First-principles data

When gaseous IrI4 (name: iridium tetraiodide) is calculated with CCSD(T)//ωB97X-D3(BJ) (remark: not checked against measurements; a ground state's spin is unsure), the adiabatic electron affinity (AEA) is 3.89 eV.
We ran ωB97M-V//ωB97X-D3(BJ) on gaseous As(tBu)Cl (name: (tert-butyl)chloroarsenic) (remark: not checked against measurements) and found that its adiabatic electron affinity (AEA) is 1.37 eV.
We ran r2SCAN-D4//ωB97X-D3(BJ) on gaseous Ru(PhEt)(C4H6) (name: (butadiene)(ethylbenzene)ruthenium) (remark: not checked against measurements; the ion is at best metastable) and found that its adiabatic electron affinity (AEA) is -0.41 eV and its first VDE of the corresponding monoanion is 0.32 eV.
We ran PBE0-D3(BJ)//ωB97X-D3(BJ) on gaseous Mo(NH3) (name: amminemolybdenum) (remark: not checked against measurements; a ground state's spin is unsure; the ion is at best metastable) and found that its adiabatic electron affinity (AEA) is 0.28 eV.
When gaseous ZnH(NH2) (name: amidohydridozinc) is calculated with PBE0-D3(BJ)//ωB97X-D3(BJ) (remark: not checked against measurements; more diffuse functions might bind the anion more; the ion is at best metastable), the adiabatic electron affinity (AEA) is -0.30 eV and the first VDE of the corresponding monoanion is 0.29 eV.
When gaseous BMe(OCH2CF3) (name: methyl(2,2,2-trifluoroethoxo)boron) is calculated with ωB97M-V//ωB97X-D3(BJ) (remark: not checked against measurements), the adiabatic electron affinity (AEA) is 0.62 eV.
When gaseous ZrF2(OH)2 (name: difluorodihydroxozirconium) is calculated with CCSD(T)//ωB97X-D3(BJ) (remark: not checked against measurements; the ion is at best metastable; a dipole-bound anion wouldn't show in this basis), the adiabatic electron affinity (AEA) is -0.11 eV.
When gaseous C2H7Si2 (SMILES [CH]1[SiH2]C[SiH2]1) is calculated with ωB97M-V//ωB97X-D3(BJ) (remark: not checked against measurements), the adiabatic electron affinity (AEA) is 1.80 eV.
We ran ωB97M-V//ωB97X-D3(BJ) on gaseous GaH(SiMe3) (name: hydrido(trimethylsilyl)gallium) (remark: not checked against measurements) and found that its adiabatic electron affinity (AEA) is 1.26 eV.
We ran ωB97M-V//ωB97X-D3(BJ) on gaseous HfCpBr2 (name: dibromo(cyclopentadienyl)hafnium) (remark: not checked against measurements; a ground state's spin is unsure) and found that its adiabatic electron affinity (AEA) is 0.82 eV and its first VDE of the corresponding monoanion is 0.99 eV.
We ran PBE0-D3(BJ)//ωB97X-D3(BJ) on gaseous RuMeF (name: fluoro(methyl)ruthenium) (remark: not checked against measurements; a structure keeps a stray imaginary mode) and found that its adiabatic electron affinity (AEA) is 1.63 eV and its first VDE of the corresponding monoanion is 1.70 eV.
When gaseous Ru(iPrCp) (name: (isopropylcyclopentadienyl)ruthenium) is calculated with r2SCAN-D4//ωB97X-D3(BJ) (remark: not checked against measurements; a ground state's spin is unsure), the adiabatic electron affinity (AEA) is 0.68 eV and the first VDE of the corresponding monoanion is 0.65 eV.
We ran ωB97M-V//ωB97X-D3(BJ) on gaseous CH3C(O)OC(CH3)2 (remark: not checked against measurements) and found that its adiabatic electron affinity (AEA) is 0.54 eV.
We ran CCSD(T)//ωB97X-D3(BJ) on gaseous SiH2FCl (name: chlorofluorosilane) (remark: the ion is at best metastable) and found that its adiabatic electron affinity (AEA) is -0.27 eV.
When gaseous Cu(CO) (name: carbonylcopper) is calculated with CCSD(T)//ωB97X-D3(BJ) (remark: not checked against measurements; a ground state's spin is unsure), the AEA to a weakly bound anionic complex of fragments is 0.87 eV and the VDE (fragmented anion, loosely held together) is 1.27 eV.
When gaseous GeHMe2Cl (name: chlorodimethylgermane) is calculated with B2GP-PLYP-D3(BJ)//ωB97X-D3(BJ) (remark: not checked against measurements; the ion is at best metastable; a dipole-bound anion wouldn't show in this basis), the adiabatic electron affinity (AEA) is -0.26 eV.
When gaseous TeEt2 (name: diethyltellurium) is calculated with r2SCAN-D4//ωB97X-D3(BJ) (remark: not checked against measurements; the ion is at best metastable), the AEA to a weakly bound anionic complex of fragments is -0.10 eV and the VDE (fragmented anion, loosely held together) is 1.79 eV.
We ran ωB97M-V//ωB97X-D3(BJ) on gaseous CH3CHCl (remark: not checked against measurements) and found that its adiabatic electron affinity (AEA) is 0.51 eV.
We ran ωB97M-V//ωB97X-D3(BJ) on gaseous C7H8N (SMILES Cc1ccc([NH])cc1) (remark: not checked against measurements) and found that its adiabatic electron affinity (AEA) is 1.44 eV.
When gaseous SbH3 (name: antimony trihydride) is calculated with ωB97M-V//ωB97X-D3(BJ) (remark: not checked against measurements; the ion is at best metastable), the adiabatic electron affinity (AEA) is -0.66 eV and the first VDE of the corresponding monoanion is 0.55 eV.
We ran CCSD(T)//ωB97X-D3(BJ) on gaseous P(SiH3)3 (name: tris(silyl)phosphine) (remark: not checked against measurements; the ion is at best metastable) and found that its adiabatic electron affinity (AEA) is -0.11 eV and its first VDE of the corresponding monoanion is 1.44 eV.
When gaseous ZrCl(NEtMe) (name: chloro(ethylmethylamido)zirconium) is calculated with ωB97M-V//ωB97X-D3(BJ) (remark: not checked against measurements; a ground state's spin is unsure), the adiabatic electron affinity (AEA) is 0.89 eV.
We ran r2SCAN-D4//ωB97X-D3(BJ) on gaseous SnH3(OMe) (name: trihydrido(methoxo)tin) (remark: not checked against measurements; the ion is at best metastable) and found that its adiabatic electron affinity (AEA) is 0.19 eV and its first VDE of the corresponding monoanion is 1.61 eV.
When gaseous SeF3 (name: selenium trifluoride) is calculated with ωB97M-V//ωB97X-D3(BJ), the adiabatic electron affinity (AEA) is 3.19 eV.
When gaseous Hf(EtCp)(NMe2)2 (name: bis(dimethylamido)(ethylcyclopentadienyl)hafnium) is calculated with PBE0-D3(BJ)//ωB97X-D3(BJ) (remark: not checked against measurements; more diffuse functions might bind the anion more), the adiabatic electron affinity (AEA) is 0.07 eV and the first VDE of the corresponding monoanion is 0.13 eV.
We ran ωB97M-V//ωB97X-D3(BJ) on gaseous NbCl4(AsH3) (name: (arsine)tetrachloroniobium) (remark: not checked against measurements) and found that its adiabatic electron affinity (AEA) is 2.67 eV.
When gaseous Mo(O)Me (name: methyloxomolybdenum) is calculated with r2SCAN-D4//ωB97X-D3(BJ) (remark: not checked against measurements; a ground state's spin is unsure), the adiabatic electron affinity (AEA) is 0.87 eV and the first VDE of the corresponding monoanion is 0.85 eV.
We ran B2GP-PLYP-D3(BJ)//ωB97X-D3(BJ) on gaseous Rh(MeCp)(cod) (name: (1,5-cyclooctadiene)(methylcyclopentadienyl)rhodium) (remark: not checked against measurements; the ion is at best metastable) and found that its adiabatic electron affinity (AEA) is -0.42 eV and its first VDE of the corresponding monoanion is 0.16 eV.
When gaseous AlHMe2 (name: hydridodimethylaluminium (DMAH)) is calculated with ωB97M-V//ωB97X-D3(BJ) (remark: not checked against measurements; the ion is at best metastable), the adiabatic electron affinity (AEA) is -0.10 eV and the first VDE of the corresponding monoanion is 0.57 eV.
We ran ωB97M-V//ωB97X-D3(BJ) on gaseous GeCl2(NSi2H6) (name: dichloro(disilylamido)germanium) (remark: not checked against measurements) and found that its adiabatic electron affinity (AEA) is 3.63 eV.
When gaseous YCl2(AsH3) (name: (arsine)dichloroyttrium) is calculated with ωB97M-V//ωB97X-D3(BJ) (remark: not checked against measurements; a ground state's spin is unsure), the adiabatic electron affinity (AEA) is 1.34 eV.
We ran ωB97M-V//ωB97X-D3(BJ) on gaseous Co(NO)(OH2) (name: aqua(nitrosyl)cobalt) (remark: not checked against measurements; spin-contaminated) and found that its AEA to a weakly bound anionic complex of fragments is 0.59 eV.